DFT results

Sr2HfZrO6 in Pm, monoclinic was studied in HSE06, where its average electron effective mass equals 0.55 m0.
CaCu2SiTe4 in I-42m, tetragonal was studied in r2SCAN+D3(BJ)-ATM, where its average electron effective mass equals 0.55 m0.